With EAM (force field), we obtain for PtPd4Ag3Au (space group Imm2) (+2.25% shear strain between [001] and [100]) a ΔE vs. the undeformed cell of 1.549 meV atom⁻¹ and a τ$_{shear}$ of 1.416 GPa. Calculations on Cu$_{3}$AgGa$_{2}$Al$_{2}$Te$_{8}$ (space group C2, #5) (+1.6% (001) biaxial strain, out-of-plane dimension fixed) with DFT (PBEsol) yield a ΔE vs. the undeformed cell of 5.331 meV atom⁻¹ and a mean biaxial stress (tension positive) of 1.911 GPa.